Computed values

pristine am-InGaZnO₄ surface, surface Ga atom (bonded to 4 O, and to S of the adsorbate; 1.7 Å below the adsorbate-free surface's top heavy atom) beside intact adsorbed H2S, θ = 0.86 nm⁻²
functional: r2SCAN+rVV10
remark: one small patch, and a learned potential made the glass; at best metastable, as a reacted form is lower
smallest bond length d(Ga–O): 1.84 angstrom
maximum Ga–O bond length: 2.07 angstrom
substrate–adsorbate bond distance d(Ga–S): 2.60 angstrom